- RaHg (space group Cmcm, #63): r2SCAN r2SCAN logarithmically averaged phonon energy ħω_log 4.9 meV, defect-free London length λL with the r2SCAN functional 73 nm, clean-limit coherence length (r2SCAN) 1191 nm, product λ⟨ω²⟩ of EPC constant and mean square phonon frequency 16 meV²
- Ni2Ir3TaO12 (space group Cmmm): r2SCAN maximum magnetic moment on an individual atom 1.53 μB, Js 0.00 T, absolute value of the spin polarization at EF 0.00 %, FM stabilisation energy against the most favourable competing order -58 meV per magnetic atom
- LiLuF4 (space group I41/amd): r2SCAN D_calc 5.67 g/cc, E_coh 5.55 eV atom⁻¹; vs measured: LiLuF4 (scheelite, I41/a): density = 6.186 g/cm³ (300 K)
- Hf2Zr3N4 (space group P-3m1): r2SCAN a* minus b* in the CIE L*a*b* colour space -9.0
- ZnGeClF3 (space group P2_13, #198): HSE06 computed energy gap 5.53 eV
- MgMnS2 (space group P-4m2, #115), (100)-oriented surface: r2SCAN surface energy γ 0.67 J/m²
- BiZr2O2 (space group I4/mmm, #139): derived from Eliashberg theory (on r2SCAN's linear response, with PBEsol's spin-orbit correction) clean-limit depairing current density 1 MA/cm²
- HfTaC2 (space group R-3m): r2SCAN D_calc 13.58 g/cc, E_compound − E_competing phases -15 meV/atom, E_coh 8.32 eV atom⁻¹, density of states at the Fermi energy 0.27 per eV per atom; vs measured: Ta0.5Hf0.5C (alloy, rock salt, Fm-3m): density = 13.6 g/cm³ (X-ray diffraction)
- Ca5Y3Cu8O16 (space group P4/mmm, #123): r2SCAN atomic volume 11.7 Å³/atom
- Cd3Ga2Si2As2P2S4 (space group P2, #3), gap: HSE06, wavelength: 532, thickness: 500: an independent-particle absorption spectrum (r2SCAN, shifted to HSE06's gap) computed absorption onset relative to the band gap 0.20 eV, refractive index n (λ = 532 nm) 3.03, Δn(532 nm) 0.100
- Zn2PdO3 (space group P-4m2, #115): r2SCAN mean linear thermal expansion coefficient at 300 K within the full quasi-harmonic approximation (r2SCAN) 4.1 ppm/°C, proportion of the positive part of the thermal expansion coefficient α at 300 K cancelled by phonons with Grüneisen parameter γ < 0, from the r2SCAN functional 28 %
- Zr6AuIn (space group F4132): r2SCAN D_calc 8.26 g/cc, E_compound − E_competing phases -8 meV/atom, E_coh 5.34 eV atom⁻¹, density of states at the Fermi energy 0.79 per eV per atom